| Crystal | Space group | Case | Theory | Remark | Result | experimental value |
|---|---|---|---|---|---|---|
| LuTl | Pm-3m | - | r²SCAN | - | magnetic moment per atom 0.00 μB/atom | - |
| Tl3CO3F | R3m | - | r2SCAN, static, by perturbation theory | - | powder-averaged static SHG coefficient 16.67 pm/V; static SHG d_max (parallel polarizations) 24.57 pm/V | - |
| Cu2Ca2I | P-6m2 | - | r2SCAN+rVV10 | - | ρ_calc 4.39 g/cm^3; E_hull (compound itself excluded from the hull) -16 meV per atom; cohesive energy 3.46 eV/atom; electronic DOS g(EF) 0.43 per eV per atom | - |
| Nb17SmO44 | I-4 | - | r²SCAN | - | ρ_calc 4.71 g/cm^3; E_hull (compound itself excluded from the hull) 16 meV per atom | - |
| Bi2Pb2Ba | R-3m | - | r2SCAN+rVV10 | - | ρ_calc 8.50 g/cm^3; E_hull (compound itself excluded from the hull) 0 meV per atom; cohesive energy 3.18 eV/atom; electronic DOS g(EF) 0.039 per eV per atom | - |
| Ga2O3 | Cc | - | GGA-PBEsol | - | piezoelectric coefficient e33 along the direction of its maximum 2.19 C m⁻²; d33,max 21.9 pC/N; maximum piezoelectric voltage constant g33 114.8 mV m/N; maximum shear-mode piezoelectric charge coefficient 28.6 pC/N; piezoelectric d coefficient for hydrostatic loading 13.3 pC/N; maximum thickness-extensional electromechanical coupling k_t² 17.2 % | - |
| ThYLa2 | P4/mmm | - | GGA-PBEsol | - | ωln 7.5 meV; λL (clean limit) 65 nm; ξ0 (clean limit) 30 nm; superconducting gap anisotropy on the Fermi surface 16 %; twice the first moment of the Eliashberg function α²F(ω) 93 meV² | - |
| Sn2K2O3 | R32 | element: K | r2SCAN, harmonic | - | lowest zone-centre optical mode frequency calculated with r2SCAN (negative if imaginary) 30 1/cm; ω_max(Γ) (r2SCAN, no LO-TO splitting) 711 1/cm; softest cell-doubling zone-boundary phonon in r2SCAN (imaginary frequencies given as negative) 18 1/cm; r2SCAN imaginary soft-mode frequency (most negative value, 0 if none) 0 1/cm; maximum phonon frequency (r2SCAN) 748 1/cm; mean vibrational frequency from the r²SCAN functional 215 1/cm | - |
| Sn4Cu4Nd3 | Immm | - | r²SCAN | - | E_form -0.58 eV/atom | - |
| Tl2GeF6 | Fm-3m | - | r²SCAN | without LO-TO splitting | highest-frequency Γ mode without LO–TO splitting 598 1/cm | - |
| Ga2CdO4 spinel | - | - | a calculation of effective masses (r2SCAN on HSE06's structure, without spin-orbit coupling) | - | energy separation between the VBM and the opposite-spin valence band edge 0.00 eV | - |
| YPd3H | P63/mmc | - | r²SCAN | - | E_form -0.76 eV/atom | - |
| Al4ThCaC4 | P-3m1 | - | r²SCAN | - | room-temperature resistivity 62.6 μΩ cm | - |
| Hg3As2O6 | P312 | - | HSE | - | calculated VBM–CBM gap 0.00 eV | - |
| ReAgO4 | I41/a | - | r²SCAN | - | calculated VBM–CBM gap 2.45 eV | - |
| MgSr2P2 | Cmc21 | - | r2SCAN+rVV10 | - | magnetic moment per atom 0.00 μB/atom | - |
| HgPt2Mg | P4/mmm | - | r²SCAN | - | ρ_calc 15.53 g/cm^3; E_hull (compound itself excluded from the hull) 53 meV per atom; cohesive energy 3.90 eV/atom; electronic DOS g(EF) 0.25 per eV per atom | - |
| WLiN2H3 | P-6m2 | - | vdW-DF3-opt2 | - | E_form -0.50 eV/atom | - |
| CuRbTe | Pnma | - | r2SCAN+rVV10 | - | mean atomic volume 33.5 Å3/atom | - |
| BiPO4 | I41/amd | - | r2SCAN+rVV10 | - | ρ_calc 6.50 g/cm^3; E_hull (compound itself excluded from the hull) 39 meV per atom; cohesive energy 5.03 eV/atom | BiPO4 (P21/m): density 6.323 g/cm³ |
| tetragonal TaO5P | - | - | r²SCAN | - | magnetic moment per atom 0.00 μB/atom | - |
| Na4TiO9P2 | Aem2 | - | r²SCAN | - | E_form -2.60 eV/atom | - |
| BaAl2Te4 | I422 | temperature: 300, carriers: electrons, doping: 19 | AMSET in r2SCAN with spin-orbit coupling | - | AMSET electron drift mobility at room temperature 63 cm2/V·s; Seebeck coefficient calculated with AMSET at room temperature and an electron concentration of 10¹⁹ cm⁻³ -177 μV K⁻¹; (S²σ)_max (n-type, T = 300 K, AMSET) 6.7 μW/(cm K²) | - |
| BiCaNa | Pnma | - | HSE06+D3 | - | calculated minimum direct band gap 1.09 eV; ρ_calc 5.32 g/cm^3; E_hull (compound itself excluded from the hull) -42 meV per atom | - |
| CsCu2O(OH) | Cm | - | r2SCAN+rVV10 | - | ρ_calc 4.46 g/cm^3; E_hull (compound itself excluded from the hull) 87 meV per atom; cohesive energy 3.75 eV/atom | - |
| cinnabar (HgS) | P3221 | - | HSE06 with spin-orbit coupling | - | Eg,dir − Eg (HSE06+SOC) 0.07 eV; HSE06 band gap reduction due to spin-orbit coupling 0.02 eV | - |
| SrNa4P2 | R-3m | start: r²SCAN | derived from G0W0@r2SCAN | - | calculated absolute offset of the G₀W₀ energy gap Eg from 2.3 eV 0.34 eV | - |
| In2Sn3Te4 | P-3m1 | - | r²SCAN | - | E_form -0.27 eV/atom | - |
| half-Heusler SnAuMg | - | - | r²SCAN | - | minimum plasma energy over polarizations 6.78 eV; fraction of incident solar radiation absorbed by a flat surface 34 %; localized surface plasmon resonance quality factor −ε1/ε2 at 633 nm 1.34; optical reflectance for 633 nm light 62 %; light transmittance τv of a layer of thickness 10 nm under daylight illumination 69 % | - |
| Nb3Al2Li3O12 | R3 | - | r²SCAN | - | mean atomic volume 9.9 Å3/atom | - |
| ZrInS2 | P-3m1 | - | r2SCAN, for the best-conducting or the mean polarisation | - | lowest plasmon energy for the most conductive or the average polarisation 1.94 eV | - |
| MnK2Cl6 | Fm-3m | - | LDA | - | TDDFT absorption depth at 30.4 nm 79.0 nm; TDDFT absorption depth at 58.4 nm 9.5 nm; reflectivity at 30.4 nm (TDDFT) 0.53 %; reflectivity at 58.4 nm (TDDFT) 8.7 %; ratio of the absorption depth at 30.4 nm to that at 58.4 nm 8.3 | - |